Computed values

According to r2SCAN, a (120)-oriented surface of wadsleyite (magnesium orthosilicate) (Imma, orthorhombic) (terminated by 2 O (out of Mg4O8) over Si, Mg4O6 (out of Mg4O8) and Si) has an outward relaxation of surface O atoms relative to the slab center of -0.27 Å.
According to r2SCAN, a (011)-oriented surface of orthorhombic yttrium tungstate (terminated by O (out of 3 O) over O, WO, O, O, O, 2 O (out of 3 O) and O) has an outward relaxation of surface O atoms relative to the slab center of -1.84 Å.
According to r2SCAN, a (100)-oriented surface of BaPtAuSn2 (P4/nmm, tetragonal) (terminated by BaPtAuSn2 over BaPtAuSn2) has an outward relaxation of surface Ba atoms relative to the slab center of 0.01 Å, an outward relaxation of surface Pt atoms relative to the slab center of -0.24 Å and an outward relaxation of surface Au atoms relative to the slab center of -0.17 Å.
According to r2SCAN, a (100)-oriented surface of Zr5Ni4Al (P4/m, tetragonal) (terminated by half a plane of Zr over Ni) has an outward relaxation of surface Zr atoms relative to the slab center of -0.30 Å.